Calculated properties

Within LAK on r²SCAN geometries, an O atom (bonded to 3 In; 2.82 Å from the defect) at an O vacancy holding one H (charge -1; as H on metal; the missing O was bonded to 2 In and 1 Ga; nearest metals In at 1.9 Å, In at 2.0 Å, Ga at 2.8 Å, In at 3.4 Å and In at 3.4 Å) in amorphous In-Ga oxide (In:Ga = 2:1) (remark: such values missed their lab check; a learned potential made the glass; it may ionize in a larger cell; metals trap two of the electrons, and in HSE06 such forms are almost never as stable as charge +1; includes a lasting rearrangement of the glass) is found to have a quadrupole coupling C_Q of ¹⁷O of 2.61 MHz. Within r2SCAN, an O atom (bonded to 1 In and 2 Ga; 2.58 Å from the defect) at an O vacancy with one H 2.9 Å away (charge -1; as H on metal; the missing O was bonded to 3 In; the metals nearest to the vacant site are In at 1.9 Å, In at 1.9 Å, In at 2.0 Å, Zn at 2.9 Å and Ga at 3.5 Å) in amorphous InGaZnO4 (cooled at 3 K/ps) (remark: such values missed their lab check; a learned potential made the glass; metals trap two of the electrons, and in HSE06 such forms are almost never as stable as charge +1; includes a lasting rearrangement of the glass) is found to have a quadrupole coupling C_Q of ¹⁷O of 6.12 MHz and a field-gradient asymmetry η of 0.51. An O atom (bonded to 2 Ga and 1 Zn; to 1 In and 2 Ga without the defect; 2.58 Å from the defect) at an O vacancy (charge +2; the missing O was bonded to 2 Ga and 1 Zn; nearest metals Zn at 2.0 Å, Ga at 2.3 Å, Ga at 2.6 Å, In at 3.0 Å and Ga at 3.7 Å) in a-InGaZnO (In:Ga:Zn = 1:4:1) was studied in r2SCAN (remark: such values missed their lab check; a learned potential made the glass; includes a lasting rearrangement of the glass), where its quadrupole coupling C_Q of ¹⁷O equals 5.43 MHz and its field-gradient asymmetry η equals 0.40. Within LAK on r²SCAN geometries, an O atom (bonded to 4 In; 3.67 Å from the defect) at an O vacancy (charge 0; the missing O was bonded to 1 In and 2 Zn; nearest metals Zn at 1.7 Å, In at 1.8 Å, Zn at 2.4 Å, In at 3.5 Å and In at 3.5 Å) in amorphous InZnO_x (In/Zn = 2/1) (remark: such values missed their lab check; a learned potential made the glass; includes a lasting rearrangement of the glass) is found to have a quadrupole coupling C_Q of ¹⁷O of -2.27 MHz. An O atom (bonded to 3 Ga; 2.84 Å from the defect) at an O vacancy (charge 0; the missing O was bonded to 3 Ga; nearest metals Ga at 1.7 Å, Ga at 1.7 Å, Ga at 2.1 Å, Ga at 3.1 Å and Ga at 3.2 Å) in amorphous Ga2O3 (a-Ga2O3) was studied in LAK on r²SCAN geometries (remark: such values missed their lab check; a learned potential made the glass), where its quadrupole coupling C_Q of ¹⁷O equals 5.88 MHz. An O atom (bonded to 3 Ga; 2.84 Å from the defect) at interstitial H (charge -1; as H on metal; nearest metals Ga at 1.6 Å, Ga at 2.9 Å, In at 3.4 Å, In at 3.4 Å and Ga at 3.5 Å) in amorphous InGaO_x (In/Ga = 1/5) was studied in r2SCAN (remark: such values missed their lab check; a learned potential made the glass; usually not the lowest form at this charge), where its quadrupole coupling C_Q of ¹⁷O equals 6.66 MHz and its field-gradient asymmetry η equals 0.22. Within LAK on r²SCAN geometries, an O atom (bonded to 1 In and 3 Zn; to 2 In and 2 Zn without the defect; 3.28 Å from the defect) at an O vacancy (charge +2; the missing O was bonded to 2 In and 2 Zn; nearest metals Zn at 2.2 Å, Zn at 2.2 Å, Ga at 2.7 Å, In at 2.8 Å and In at 2.9 Å) in amorphous In-Ga-Zn oxide (In:Ga:Zn = 1:1:4) (remark: such values missed their lab check; a learned potential made the glass) is found to have a quadrupole coupling C_Q of ¹⁷O of -3.26 MHz. Within r2SCAN, an O atom (bonded to 3 In; 3.07 Å from the defect) at an O vacancy with one H 3.3 Å away (charge -1; as H on metal; the missing O was bonded to 1 In and 2 Ga; the metals nearest to the vacant site are In at 1.5 Å, Ga at 1.7 Å, Ga at 2.7 Å, Ga at 3.5 Å and In at 3.7 Å) in amorphous InGaO_x (In/Ga = 1/1) (remark: such values missed their lab check; a learned potential made the glass; metals trap two of the electrons, and in HSE06 such forms are almost never as stable as charge +1) is found to have a quadrupole coupling C_Q of ¹⁷O of 5.17 MHz and a field-gradient asymmetry η of 0.70. An O atom (bonded to 2 Ga and 1 Zn; 3.00 Å from the defect) at an O vacancy (charge 0; the missing O was bonded to 2 Ga and 1 Zn; nearest metals Ga at 1.3 Å, Zn at 1.8 Å, Ga at 2.4 Å, Ga at 2.9 Å and Zn at 3.5 Å) in amorphous GaZnO_x (Ga/Zn = 5/1) was studied in r2SCAN (remark: such values missed their lab check; a learned potential made the glass), where its quadrupole coupling C_Q of ¹⁷O equals 5.23 MHz and its field-gradient asymmetry η equals 0.44. An O atom (bonded to 1 Ga and 2 Zn at 1.79 to 1.98 Å) in amorphous GaZnO_x (Ga/Zn = 2/1) (sample 7, generated by quenching, no defect introduced) was studied in LAK on r²SCAN geometries (remark: such values missed their lab check; a learned potential made the glass), where its quadrupole coupling C_Q of ¹⁷O equals -4.10 MHz. An O atom (bonded to 2 Ga and 2 Zn; 2.57 Å from the defect) at an O vacancy (charge +2; the missing O was bonded to 1 In, 1 Ga and 2 Zn; nearest metals Zn at 2.1 Å, Zn at 2.3 Å, In at 2.4 Å, Ga at 2.4 Å and Zn at 3.3 Å) in a-InGaZnO (In:Ga:Zn = 2:1:3) was studied in r2SCAN (remark: such values missed their lab check; a learned potential made the glass), where its quadrupole coupling C_Q of ¹⁷O equals -3.34 MHz and its field-gradient asymmetry η equals 0.80. Within HSE06 on r²SCAN geometries, an O atom (bonded to 1 Ga and 2 Zn; to 1 Ga and 3 Zn without the defect; 3.60 Å from the defect) at interstitial H (charge +1; as a hydroxyl; nearest metals Zn at 2.4 Å, Zn at 2.5 Å, Zn at 2.5 Å, Zn at 2.6 Å and Zn at 2.8 Å) in amorphous Ga-Zn oxide (Ga:Zn = 1:5) (remark: such values missed their lab check; a learned potential made the glass; includes a lasting rearrangement of the glass) is found to have a quadrupole coupling C_Q of ¹⁷O of 4.14 MHz. Within LAK on r²SCAN geometries, an O atom (bonded to 2 In and 3 Zn; 3.53 Å from the defect) at interstitial H (charge +1; as a hydroxyl; nearest metals Zn at 2.3 Å, Zn at 2.4 Å, Zn at 2.5 Å, Zn at 2.6 Å and Zn at 3.1 Å) in amorphous InZnO_x (In/Zn = 1/5) (remark: such values missed their lab check; a learned potential made the glass; the sign means little, as η is near 1) is found to have a quadrupole coupling C_Q of ¹⁷O of 1.09 MHz. Within HSE06 on r²SCAN geometries, an O atom (neighbours In at 2.07 Å (which has 5 O), In at 2.19 Å (5 O), In at 2.24 Å (5 O), In at 2.46 Å (6 O); 2.88 Å from the defect) at an O vacancy holding one H (charge +1; as H on metal; the missing O was bonded to 4 In; nearest metals In at 2.2 Å, In at 2.3 Å, In at 2.3 Å, In at 2.6 Å and In at 3.9 Å) in amorphous In2O3 (a-In2O3) (remark: such values missed their lab check; a learned potential made the glass) is found to have a quadrupole coupling C_Q of ¹⁷O of 2.23 MHz and a field-gradient asymmetry η of 0.17. An O atom (bonded to 1 In and 2 Ga; 3.57 Å from the defect) at an O vacancy (charge +2; the missing O was bonded to 3 Ga; nearest metals Ga at 2.1 Å, Ga at 2.4 Å, Ga at 2.5 Å, In at 3.2 Å and Ga at 3.3 Å) in amorphous InGaO_x (In/Ga = 1/2) was studied in r2SCAN (remark: such values missed their lab check; a learned potential made the glass), where its quadrupole coupling C_Q of ¹⁷O equals 6.03 MHz and its field-gradient asymmetry η equals 0.25. An O atom (bonded to 3 In and 1 Zn; 2.90 Å from the defect) at interstitial H (charge +1; as a hydroxyl; nearest metals Ga at 2.5 Å, In at 2.6 Å, In at 2.7 Å, In at 2.8 Å and In at 2.8 Å) in a-InGaZnO (In:Ga:Zn = 3:2:1) was studied in LAK on r²SCAN geometries (remark: such values missed their lab check; a learned potential made the glass), where its quadrupole coupling C_Q of ¹⁷O equals 0.95 MHz. Within HSE06 on r²SCAN geometries, an O atom (bonded to 1 Ga and 3 Zn; 2.95 Å from the defect) at an O vacancy (charge 0; the missing O was bonded to 2 Ga and 1 Zn; nearest metals Zn at 1.5 Å, Ga at 1.9 Å, Ga at 2.4 Å, Zn at 3.2 Å and Zn at 3.4 Å) in amorphous Ga-Zn oxide (Ga:Zn = 1:2) (remark: such values missed their lab check; a learned potential made the glass) is found to have a quadrupole coupling C_Q of ¹⁷O of -2.73 MHz. An O atom (bonded to 1 In and 3 Zn at 1.92 to 2.24 Å) in a-InGaZnO (In:Ga:Zn = 1:3:6) (sample 5, generated by quenching, no defect introduced) was studied in LAK on r²SCAN geometries (remark: such values missed their lab check; a learned potential made the glass), where its quadrupole coupling C_Q of ¹⁷O equals -2.11 MHz. An O atom (bonded to 2 Ga and 1 Zn at 1.85 to 1.98 Å) in amorphous In-Ga-Zn oxide (In:Ga:Zn = 4:1:1) (defect-free, quenched sample 5) was studied in LAK on r²SCAN geometries (remark: such values missed their lab check; a learned potential made the glass), where its quadrupole coupling C_Q of ¹⁷O equals 5.35 MHz. Within r²SCAN with semicore states, an O atom (bonded to 2 Ga and 1 Zn at 1.83 to 1.97 Å) in a-InGaZnO (In:Ga:Zn = 2:3:1) (sample 4, generated by quenching, no defect introduced) (remark: such values missed their lab check; a learned potential made the glass) is found to have a quadrupole coupling C_Q of ¹⁷O of 4.29 MHz. An O atom (bonded to 1 Ga and 2 Zn; to 1 In, 1 Ga and 2 Zn without the defect; 2.88 Å from the defect) at an O vacancy with one H 4.3 Å away (charge -1; as H on metal; the missing O was bonded to 2 In and 2 Zn; the metals nearest to the vacant site are In at 1.7 Å, Zn at 1.9 Å, Zn at 2.0 Å, Zn at 2.6 Å and Zn at 3.3 Å) in a-InGaZnO (In:Ga:Zn = 1:1:2) was studied in LAK on r²SCAN geometries (remark: such values missed their lab check; a learned potential made the glass; it may ionize in a larger cell; metals trap two of the electrons, and in HSE06 such forms are almost never as stable as charge +1; includes a lasting rearrangement of the glass), where its quadrupole coupling C_Q of ¹⁷O equals -3.67 MHz.